Simulation summary

| compound | space group | measured | theory | remark | result |
|---|---|---|---|---|---|
| LaCuO3 | Pbcm | - | HSE06 hybrid DFT | - | optical permittivity ε_opt 5.09; refractive index 2.26; birefringence 0.515; normal-incidence reflectivity from ε∞ 0.149; electronic polarizability 9.57 Å³ per formula unit |
| orthorhombic La5Y3O12 | I2_12_12_1, orthorhombic | - | r2SCAN meta-GGA | - | optical permittivity ε_opt 3.93; ionic contribution to the dielectric constant 12.0; refractive index 1.98; birefringence 0.004; normal-incidence reflectivity from ε∞ 0.109; electronic polarizability 40.3 Å³ per formula unit |
| LiYbF4 | I41/a | - | HSE06 hybrid DFT | - | optical permittivity ε_opt 2.22; refractive index 1.49; birefringence 0.029; normal-incidence reflectivity from ε∞ 0.039; electronic polarizability 4.76 Å³ per formula unit |
| monoclinic FeCl2·2H2O | C2/m, monoclinic | refractive index 1.633 (at 589 nm, middle principal value) | HSE06 hybrid DFT | - | optical permittivity ε_opt 2.80; refractive index 1.67; birefringence 0.106; normal-incidence reflectivity from ε∞ 0.063; electronic polarizability 9.75 Å³ per formula unit |
| orthorhombic N2O3 | P2_12_12_1, orthorhombic | - | r2SCAN and r2SCAN+rVV10 | - | optical permittivity ε_opt 3.00; ionic contribution to the dielectric constant 2.27; refractive index 1.73; birefringence 0.135; normal-incidence reflectivity from ε∞ 0.072; electronic polarizability 6.30 Å³ per formula unit |
| K2NiF4-type Rb2NiF4 | - | - | HSE06 hybrid DFT | - | optical permittivity ε_opt 2.20; refractive index 1.48; birefringence 0.013; normal-incidence reflectivity from ε∞ 0.038; electronic polarizability 7.83 Å³ per formula unit |
| monoclinic Ga2AlTe3 | C2/m, monoclinic | - | r2SCAN and r2SCAN+rVV10 | - | optical permittivity ε_opt 7.98; ionic contribution to the dielectric constant 1.96; refractive index 2.82; birefringence 0.384; normal-incidence reflectivity from ε∞ 0.228; electronic polarizability 30.9 Å³ per formula unit |
| RbInMo2O8 | P-3m1 | - | HSE06 hybrid DFT | - | optical permittivity ε_opt 2.79; refractive index 1.67; birefringence 0.050; normal-incidence reflectivity from ε∞ 0.063; electronic polarizability 20.1 Å³ per formula unit |
| tetragonal MgCd4S5 | I-4, tetragonal | - | HSE06 hybrid DFT | - | optical permittivity ε_opt 4.81; refractive index 2.19; birefringence 0.001; normal-incidence reflectivity from ε∞ 0.140; electronic polarizability 32.7 Å³ per formula unit |
| orthorhombic CuZrTiO5 | P2_12_12_1, orthorhombic | - | HSE06 hybrid DFT | - | optical permittivity ε_opt 4.86; refractive index 2.20; birefringence 0.129; normal-incidence reflectivity from ε∞ 0.141; electronic polarizability 11.9 Å³ per formula unit |
| tetragonal Sr3SnTe4 | P4/mmm, tetragonal | - | r2SCAN and r2SCAN+rVV10 | has imaginary modes | optical permittivity ε_opt 10.3; refractive index 3.21; birefringence 0.780; normal-incidence reflectivity from ε∞ 0.275; electronic polarizability 51.8 Å³ per formula unit; largest ωLO among the polar modes 164 cm⁻¹ |
| KSi | I41/acd | - | r2SCAN meta-GGA | - | optical permittivity ε_opt 6.15; ionic contribution to the dielectric constant 4.22; refractive index 2.48; birefringence 0.009; normal-incidence reflectivity from ε∞ 0.181; electronic polarizability 9.09 Å³ per formula unit |
| potassium sodalite (K4Al3Si3O12Cl) | - | - | HSE06 hybrid DFT | - | optical permittivity ε_opt 2.16; refractive index 1.47; birefringence 0.000; normal-incidence reflectivity from ε∞ 0.036; electronic polarizability 26.6 Å³ per formula unit |
| Ba4Te3Se | Cmmm | - | HSE06 hybrid DFT | - | optical permittivity ε_opt 5.13; refractive index 2.27; birefringence 0.002; normal-incidence reflectivity from ε∞ 0.150; electronic polarizability 45.8 Å³ per formula unit |
| tetragonal CuBe2GaSe4 | I-42m, tetragonal | - | r2SCAN meta-GGA | - | optical permittivity ε_opt 6.97; ionic contribution to the dielectric constant 2.25; refractive index 2.64; birefringence 0.015; normal-incidence reflectivity from ε∞ 0.203; electronic polarizability 24.7 Å³ per formula unit |
| tetragonal SiS2 | I-42d, tetragonal | - | r2SCAN meta-GGA | - | optical permittivity ε_opt 4.85; ionic contribution to the dielectric constant 2.22; refractive index 2.20; birefringence 0.025; normal-incidence reflectivity from ε∞ 0.141; electronic polarizability 8.99 Å³ per formula unit |
| rhombohedral TlErSe2 | R-3m, rhombohedral | - | HSE06 hybrid DFT | - | optical permittivity ε_opt 7.25; refractive index 2.69; birefringence 0.152; normal-incidence reflectivity from ε∞ 0.210; electronic polarizability 18.0 Å³ per formula unit |
| MnAlO3 | P-1 | - | HSE06 hybrid DFT | - | optical permittivity ε_opt 4.26; refractive index 2.07; birefringence 0.267; normal-incidence reflectivity from ε∞ 0.121; electronic polarizability 5.86 Å³ per formula unit |
| triclinic Ag2S2O7 | P-1, triclinic | - | r2SCAN meta-GGA | - | optical permittivity ε_opt 3.03; ionic contribution to the dielectric constant 5.44; refractive index 1.74; birefringence 0.040; normal-incidence reflectivity from ε∞ 0.073; electronic polarizability 13.7 Å³ per formula unit |
| BaCa2ZnS4 | Cmcm | - | HSE06 hybrid DFT | - | optical permittivity ε_opt 4.65; refractive index 2.16; birefringence 0.037; normal-incidence reflectivity from ε∞ 0.134; electronic polarizability 25.4 Å³ per formula unit |
| AlAsO4 | I-4 | AlAsO4 (trigonal, P3121): refractive index 1.596 (at 589.6 nm) | HSE06 hybrid DFT | - | optical permittivity ε_opt 2.24; refractive index 1.50; birefringence 0.006; normal-incidence reflectivity from ε∞ 0.040; electronic polarizability 6.82 Å³ per formula unit |
| monoclinic Bi3ScO6 | P2_1/c, monoclinic | - | HSE06 hybrid DFT | - | optical permittivity ε_opt 5.84; refractive index 2.42; birefringence 0.039; normal-incidence reflectivity from ε∞ 0.172; electronic polarizability 21.6 Å³ per formula unit |
| tetragonal CsNa3Li12Ge4O16 | I4/m, tetragonal | - | r2SCAN meta-GGA | - | optical permittivity ε_opt 2.79; ionic contribution to the dielectric constant 7.59; refractive index 1.67; birefringence 0.001; normal-incidence reflectivity from ε∞ 0.063; electronic polarizability 35.8 Å³ per formula unit |
| GdBi2O4Br | P4/mmm | - | HSE06 hybrid DFT | - | optical permittivity ε_opt 5.19; refractive index 2.28; birefringence 0.164; normal-incidence reflectivity from ε∞ 0.152; electronic polarizability 19.7 Å³ per formula unit |
| PbSb2Te4 | R-3m | - | r2SCAN and r2SCAN+rVV10 | - | optical permittivity ε_opt 31.4; ionic contribution to the dielectric constant 125; refractive index 5.60; birefringence 0.946; normal-incidence reflectivity from ε∞ 0.486; electronic polarizability 50.5 Å³ per formula unit |
| triclinic C16H20CoO10 | P-1, triclinic | - | r2SCAN+rVV10 and HSE06 | - | optical permittivity ε_opt 2.83; ionic contribution to the dielectric constant 1.60; refractive index 1.68; birefringence 0.376; normal-incidence reflectivity from ε∞ 0.065; electronic polarizability 35.9 Å³ per formula unit |
| ZnNiTiO4 | Imma | - | HSE06 hybrid DFT | - | optical permittivity ε_opt 4.58; refractive index 2.14; birefringence 0.152; normal-incidence reflectivity from ε∞ 0.132; electronic polarizability 9.64 Å³ per formula unit |
| orthorhombic Cu2ZnGeSe2S2 | Pmn2_1, orthorhombic | - | HSE06 hybrid DFT | - | optical permittivity ε_opt 7.15; refractive index 2.67; birefringence 0.040; normal-incidence reflectivity from ε∞ 0.207; electronic polarizability 25.8 Å³ per formula unit |
| BiGaO3 | Cm | - | HSE06 hybrid DFT | - | optical permittivity ε_opt 4.83; refractive index 2.20; birefringence 0.197; normal-incidence reflectivity from ε∞ 0.140; electronic polarizability 8.72 Å³ per formula unit |
| orthorhombic La3SiO2N3 | Fmm2, orthorhombic | - | r2SCAN meta-GGA | - | optical permittivity ε_opt 6.33; ionic contribution to the dielectric constant 50.6; refractive index 2.52; birefringence 0.034; normal-incidence reflectivity from ε∞ 0.186; electronic polarizability 19.7 Å³ per formula unit |
| Sr3AlO4F | I4/mcm | - | r2SCAN meta-GGA | - | optical permittivity ε_opt 3.19; ionic contribution to the dielectric constant 13.9; refractive index 1.79; birefringence 0.007; normal-incidence reflectivity from ε∞ 0.080; electronic polarizability 12.8 Å³ per formula unit |
| trigonal NiGeIrO6 | P-31c, trigonal | - | HSE06 hybrid DFT | - | optical permittivity ε_opt 8.64; refractive index 2.94; birefringence 0.437; normal-incidence reflectivity from ε∞ 0.242; electronic polarizability 15.9 Å³ per formula unit |